Calculated properties

DFT-r2SCAN gives a neutral gallium vacancy (VGa) (site 5 of 7) in Ga₇P₂As₅ (No. 8) (periodic cell with 28 atoms) an avg. 1NN radial relaxation around the defect (+ outward, − inward) of -0.196 Å and a maximum atomic displacement in the host lattice of 0.214 Å. DFT-HSE06 predicts that Ti₂W₂CN(100) (No. 119) (6.3 Å slab) has an electronic DOS in a window of about ±0.2 eV centered on the Fermi energy of 0.382 states/eV per atom. N12 predicts that substitutional indium on the aluminum site (InAl) in Mg-Zn-Ga-Al compound MgZnGaAl₂ (No. 107) (1 out of 10) has a ΔE_sub of 0.51 eV. DFT-PBEsol gives the (110) facet of Sc-Co-Cu compound Sc₅Co₄Cu (No. 123) (6.5 Å slab) a specific surface energy of 1.80 J/m². HSE12s+SOC predicts that ordered Rb₀.₅Na₀.₅HgBr₃ (No. 148) has an effective mass of electrons of 0.50 m_e. DFT-HSE06 predicts that substitutional bismuth on the selenium site (BiSe) in Zn₃S₂Se (No. 156) (1 out of 4) has a calculated gap between the highest occupied and lowest unoccupied levels of 0.000 eV. PET-OMAD-S (machine-learned potential) gives IrAsTe (No. 198) an E_form of -0.41 eV atom⁻¹. r2SCAN+SOC predicts that the (101) facet of Ca-Pt-Ga-Sn compound CaPt₂GaSn (No. 129) (7.9 Å slab) has an electronic DOS in a window of about ±0.2 eV centered on the Fermi energy of 0.457 states/eV per atom.